bare W(110), reaction MoCl5 → MoCl4* + Cl* at a full inhibitor layer of 1-hexyne (bound by BuCCH → C6H9* + ½ H2; 5.4 per nm²), less one molecule per cell,, 1.48 nm² cell | optB88-vdW//r2SCAN+rVV10 (remark: not checked against measurements; other bonds change too; the inhibitors move aside, over an unknown barrier) | ΔE_rxn (separated reactants → adsorbed products) -0.82 eV
amorphous In-Ga-Zn oxide (In:Ga:Zn = 5:1:6), O atom (neighbours Zn at 1.92 Å (which has 4 O), In at 2.05 Å (6 O), Zn at 2.11 Å (4 O), In at 2.22 Å (6 O); 2.54 Å from the defect) at interstitial H (charge 0; as H on metal; nearest metals Zn at 1.7 Å, In at 2.3 Å, In at 2.5 Å, In at 3.1 Å and Zn at 3.2 Å) | r²SCAN (remark: a learned potential made the glass; the structure isn't a minimum in HSE06; this form is never the stable one in HSE06) | Ns↑ − Ns↓ in the atom's PAW sphere 0.003 electrons | p spin population ρp inside the atom's PAW sphere 0.086 electrons
glassy HfO2, one He atom, at rest in the deepest energy well of a single cell, centered 2.31 Å from the closest atom of the undisturbed matrix, with a closest contact of 2.39 Å between He and O | r2SCAN+rVV10 (remark: a learned potential made the glass) | He Bader charge -0.03 e | max. atomic displ. (host atoms) 0.09 Å | glass strain energy 0.03 eV
gas-phase reaction of TiI4 with Al(N(CH3)2)3 giving Ti(N(CH3)2)I3 and Al(N(CH3)2)2I by ligand exchange | PBE0-D3(BJ)//ωB97X-D3(BJ) (remark: not checked against measurements; part of the path wasn't followed, so the barrier may be higher) | ΔH‡ (298 K, singlet, vs. separated reactants) -22.3 kJ/mol
N2 adsorbed on Si(100)-(2×1) with one OH and one H per dimer, all OH on the same side of the row, intact molecule, surface coverage 0.85 nm^-2 | rev-vdW-DF2//r2SCAN+rVV10 (remark: not checked against measurements) | adsorption energy, negative when adsorption is favourable -0.13 eV
Ga2O3 [C2/m], β-gallia-type structure, axes b < c < a, β = 104°, in compression along [100], other stresses relaxed | r²SCAN | minimum Ga–O distance at maximum stress among atoms that are neighbors in the unstrained crystal 1.84 Å | d_max(Ga–O) at peak stress over pairs that are neighbors at zero strain 2.05 Å
the gas-phase dissociative ionization e⁻ + InMe2(OH) → InMe2 + OH⁺ + 2 e⁻ | PBE0-D3(BJ)//ωB97X-D3(BJ) (remark: not checked against measurements) | thermochemical threshold Eth(0 K) 16.79 eV
gaseous Mo(OH)2, name: dihydroxomolybdenum | PBE0-D3(BJ)//ωB97X-D3(BJ) (remark: the singlet is spin-contaminated, so the true gap may differ much) | spin-splitting energy E_singlet − E_quintet (no ZPE) 0.94 eV
wurtzite Al0.75Sc0.25N with Ca on 2.08% of the cation sites and O on 2.08% of the anion sites, stress-free, one quasi-random Al35Sc12CaN47O cell | HSE06 (remark: not checked against measurements) | lattice constant a 3.232 Å | c lattice parameter 5.011 Å
low-density amorphous InGaZnO4 (4.75 g/cm³), O atom (of a hydroxyl; neighbours In at 2.18 Å (which has 5 O), In at 2.20 Å (6 O); H at 0.970 Å; 0.97 Å from the defect) at interstitial H (charge +1; as a hydroxyl; nearest metals In at 2.6 Å, In at 2.6 Å, Ga at 2.8 Å, Zn at 3.4 Å and In at 3.5 Å) | HSE06 ΔSCF on r2SCAN geometries (remark: a learned potential made the glass; without the cell's charged background, about 0.2 eV higher per unit of positive charge) | O 1s binding energy relative to the average for oxygen in the defect-free film 1.50 eV
the gas-phase dissociative electron attachment e⁻ + SO2I2 → SOI2⁻ + O | r2SCAN-D4//ωB97X-D3(BJ) (remark: not checked against measurements) | thermochemical threshold Eth(0 K) 1.08 eV
reaction Ru(Me-amd)2(CO)2* + O* → Ru(Me-amd)2(CO)* + CO2* on Ru(10-15), Me-amd: N,N'-dimethylacetamidinate | r2SCAN+rVV10//rev-vdW-DF2 (remark: this method puts whole depositions too far uphill) | energy change of the surface reaction, each species adsorbed on its own -0.11 eV
a-SiO2 with an OH site density of 4.1 sites/nm², reaction Ru(cymene)(chd) → Ru(cymene)* + chd (with further changes of bonds; Ru(cymene)(chd) = (1,3-cyclohexadiene)(p-cymene)ruthenium), simulation cell cross-section 1.45 nm² | ωB97M-V//r2SCAN+rVV10 (remark: not checked against measurements; one patch of a glass that a learned potential made; the slab has a lower form) | ΔE, separated reactants → separated products, annealed surface 0.70 eV
non-crystalline In–Ga–Zn oxide with [In]:[Ga]:[Zn] = 1:1:4, O atom (of a hydroxyl; neighbours Ga at 1.94 Å (which has 5 O), Zn at 2.03 Å (4 O); H at 0.968 Å; 0.97 Å from the defect) at interstitial H (charge +1; as a hydroxyl; nearest metals Ga at 2.5 Å, Zn at 2.5 Å, Zn at 2.6 Å, Zn at 2.7 Å and In at 2.8 Å), spectrum broadened by 1 eV, photon energies calibrated using the experimental ZnO peak | LAK with a full core hole on r2SCAN geometries (remark: such values missed their lab check; a learned potential made the glass) | rising-edge energy at 0.25 Mb in the O K-edge absorption spectrum 533.21 eV | intensity-weighted mean energy of the O K-edge absorption (528–548 eV) 539.57 eV | O K-edge XANES peak energy (peak 1 of 5) 534.6 eV | hν at the 2nd of 5 O K-edge absorption maxima 536.7 eV | position of the 3rd of 5 oxygen K-edge X-ray absorption peaks 538.5 eV | position of the 4th of 5 absorption peaks at the O K edge 542.1 eV
clean Cu(111) surface, CF3C2H4SH adsorbed, 0.88 nm² surface unit cell, gas-phase pressure of 10 Pa | transition-state theory on r2SCAN+rVV10 | common logarithm of the fraction of sites occupied by the intact molecule at equilibrium at 250 °C, disregarding reactions -4.7
SiH2Cl2 on Co/Si-terminated CoSi(100) with 8.5 preadsorbed Cl atoms/nm², cell cross-section 1.17 nm^2 | optB88-vdW//rev-vdW-DF2 (remark: the same calculation in rev-vdW-DF2 missed its lab check on clean surfaces; the surface itself rearranges; it may split as it lands) | surface binding energy of the adsorbate, Eb (negative if bound) -0.43 eV
gas-phase dissociative ionization e⁻ + BH2(SiMe3) → BH2⁺ + SiMe3 + 2 e⁻ | ωB97M-V//ωB97X-D3(BJ) (remark: not checked against measurements) | thermochemical threshold Eth(0 K) 11.95 eV
the gas-phase dissociative electron attachment e⁻ + AlH2(SiMe3) → AlH(SiMe3) + H⁻ | r2SCAN-D4//ωB97X-D3(BJ) (remark: not checked against measurements) | thermochemical threshold Eth(0 K) 2.62 eV
beta-Si3N4 [P63/m], interstitial Ti, in the lowest form on its migration path | HSE06 (remark: the supercell may bias an open shell's anisotropy; not checked against measurements) | minimum principal component of the elastic dipole tensor, charge state +2, Fermi level at the valence band maximum (positive for expansion) 1.3 eV | middle eigenvalue of the elastic dipole tensor, charge state +2, EF at the valence band maximum (positive for lattice expansion) 5.8 eV | maximum eigenvalue of the elastic dipole tensor Pij for q = +2 and EF = E_VBM (positive = expansive) 5.8 eV
clean Nb(110) surface, surface Nb atom (bonded to 10 Nb; level with the surface's top heavy atom; one of 16 alike) | r2SCAN+rVV10 | minimum Nb–Nb bond length 2.78 Å | largest bonded Nb–Nb distance 3.29 Å
neutral Hg atom interacting with a neutral Bi atom in vacuum, energy: CM frame, scattering: classical, potential: repulsive part, state: lowest found | scalar-relativistic r2SCAN (remark: not checked against measurements) | diffusion cross section at 100 eV 6.33 Å² | diffusion cross section at 300 eV 4.25 Å² | diffusion cross section at 1000 eV 2.52 Å² | diffusion cross section at 3000 eV 1.44 Å²
Cl-covered Si(001)-2×1, with one Ge atom just under the site, reaction H(g) + Cl* → HCl(g) (abstraction by a radical) at a surface Si atom, 2.36 nm² cell | HSE06-D3(BJ)//r2SCAN+rVV10 with a CCSD(T) cluster correction (remark: not checked against measurements) | reactant adsorption energy (negative if bound) -0.01 eV | overall reaction energy, from separated reactants to separated products -0.35 eV | E(adsorbed products) − E(separated reactants), before desorption -0.54 eV | desorption energy of the volatile product 0.19 eV
non-crystalline In–Ga–Zn oxide with [In]:[Ga]:[Zn] = 4:2:3, O atom (neighbours Ga at 1.81 Å (which has 4 O), Zn at 1.92 Å (4 O), In at 2.23 Å (5 O); 3.45 Å from the defect) at an O vacancy (charge 0; the missing O was bonded to 2 In and 2 Zn; nearest metals In at 1.7 Å, In at 2.2 Å, Zn at 2.2 Å, Zn at 2.6 Å and In at 3.4 Å) | HSE06 on r2SCAN geometries (remark: such values missed their lab check; a learned potential made the glass) | nuclear quadrupole coupling constant C_Q of ¹⁷O 5.39 MHz | asymmetry parameter η of the electric field gradient tensor 0.15
Zr–N bond cleavage in ZrF3-NHZr(OH)3 (a cluster model of the oxidized zirconium nitride surface) by F⁻ in aqueous solution, 3 extra explicit H2O, [etchant] = 1 M, incoming ligand coordinates to the metal first | LC-ωPBE-D3(BJ)/SMD//B3LYP-D4 (remark: this method missed its lab check; includes the metal's uptake of water; the metal may hold too few waters; forms with a further bridge, which can be much lower, were left out) | ΔGRC relative to isolated reactants (T = 25 °C) -139.8 kJ/mol | G(TS1) − G(separated reactants) for Zr–F formation at 25 °C -124.7 kJ/mol | Gibbs energy with respect to the infinitely separated reactants of the intermediate with the bond intact and a new group other than water coordinated to the metal at 25 °C -202.7 kJ/mol | G_rel(TS2) at 25 °C (Zr–N bond rupture, isolated reactants = 0) -114.4 kJ/mol | Gibbs free energy change from the separated reactants to the product complex at 25 °C -219.5 kJ/mol
2H-calcium digermanide, cell and coordinates from the r²SCAN meta-GGA | GGA-PBEsol | ⟨vF⟩ 5.38 ×10⁵ m/s
Al(111) clean surface, reaction MoO2Cl2 → MoOCl2* + O* (dissociative adsorption), periodic surface cell, 1.10 nm² | rev-vdW-DF2//r2SCAN+rVV10 (remark: not checked against measurements; other bonds change too) | reaction energy relative to the separated reactants -4.04 eV
elementary step cyclo[C(CH2CH3)(O)CCHCHCHCH]* → cyclo[C(CH2CH3)(O)CCCHCHCH]* + H* on the Mo(321) surface | harmonic transition-state theory on r2SCAN+rVV10//rev-vdW-DF2 (remark: the same calculation in rev-vdW-DF2 missed its lab check on barriers) | log10 of the forward rate coefficient in s⁻¹ at 200 °C 6.9 | log10 of the forward rate coefficient in s⁻¹ at 300 °C 8.0 | log10 of the forward rate coefficient in s⁻¹ at 400 °C 8.9 | log10 of the reverse rate constant in s⁻¹ at 300 °C, per site at unit coverages -0.8
amorphous indium zinc oxide with an atomic In:Zn ratio of 1:1, O atom (neighbours Zn at 1.91 Å (which has 3 O), In at 2.24 Å (6 O), In at 2.26 Å (5 O), In at 2.43 Å (4 O); 2.39 Å from the defect) at an O vacancy (charge +1; the missing O was bonded to 1 In and 2 Zn; nearest metals Zn at 1.8 Å, In at 2.0 Å, Zn at 2.3 Å, Zn at 3.4 Å and Zn at 3.5 Å) | r²SCAN (remark: not checked against measurements; a learned potential made the glass; this form is never the stable one in HSE06) | Fermi contact coupling A_iso of ¹⁷O -49.0 MHz | smallest-magnitude principal component of the oxygen-17 hyperfine interaction -37.9 MHz | ¹⁷O HFC tensor principal value of intermediate magnitude -37.9 MHz | largest-magnitude principal component of the oxygen-17 hyperfine interaction -71.1 MHz
transition state in the aqueous oxidation of the Ge-H bond of GeH2(SiH3)-H (a cluster model of SiGe) by H2O2, 3 further explicit waters, etchant at 1 mol/L, one-step oxidation; at this point: Ge-O forms, H-O forms, Ge-H breaks, O-O breaks and 4 H transfers | ωB97M-V/SMD//B3LYP-D4 (remark: probably too high, as this functional overestimates saddles with a long O-O bond) | Wiberg bond order between the central Ge and the leaving H 0.58 | IAO partial charge of the central Ge 0.30 e | IAO charge on the leaving H 0.06 e | forming-bond Ge–O Wiberg index 0.14
solid Cu4(C3H5O2)3(O2CCF3) (C3H5O2 has SMILES CCC(=O)[O-]), disordered molecular crystal modeled as ordered, space group P-1, 2 formula units in the primitive cell | rev-vdW-DF2 | crystal density 2.342 g/cm^3
non-crystalline In2O3, O atom (bonded to 4 In at 2.11 to 2.30 Å), quenched structure 2, no defects | r2SCAN with semicore states (remark: such values missed their lab check; a learned potential made the glass) | nuclear quadrupole coupling constant C_Q of ¹⁷O -2.03 MHz
w-AlN:Sc with Sc at 16.7% of cation sites, (0001) film, +1% biaxial strain, Al40Sc8N48 SQS cell, homogeneous polarization switching via the h-BN-like structure | GGA-PBEsol | spontaneous polarization Ps (half the switched charge along c) 116.3 μC/cm²